HSE06 predicts that trigonal K-Na-Cd-Bi compound KNaCd2Bi2 (P-3m1, no. 164) has a theoretical energy band gap of 0.00 eV.
HSE06 predicts that orthorhombic Y-Zr-Co-Al compound YZrCo2Al (Imm2, no. 44) has a theoretical energy band gap of 0.00 eV.
r²SCAN gives TiZrTa2Ge2 (I4mm) a theoretical energy band gap of 0.00 eV.
PBEsol+DMFT gives orthorhombic Ta2NiIrP2 (tantalum nickel iridium phosphide) (Pmn21, no. 31) (2/2 superlattice) a theoretical energy band gap of 0.00 eV.
HSE06 gives rhombohedral CsNiS2 (cesium nickel sulfide) (R-3m, no. 166) a theoretical energy band gap of 0.00 eV.
PBEsol predicts that orthorhombic Fe-Co compound Fe3Co (Pmmn, no. 59) (remark: doubtful) has a theoretical energy band gap of 0.00 eV.
WC predicts that hexagonal V2GaC (vanadium gallium carbide) (P63/mmc, no. 194) has a theoretical energy band gap of 0.00 eV.
PBEsol+SOC gives tetragonal Sc-Co-Ga compound Sc4Co3Ga (P4/mmm, no. 123) a theoretical energy band gap of 0.00 eV.